monoclinic Zn₅SeTe₄ (C2/m) by PBE -> E_form -0.22 eV per atom
monoclinic HfSi₂Ge₃ (Cm) by PBEsol -> E_form 0.03 eV per atom